optB88-vdW predicts that bcc Mo has a ΔV/V relative to rev-vdW-DF2, relaxed cells of 1.2 %.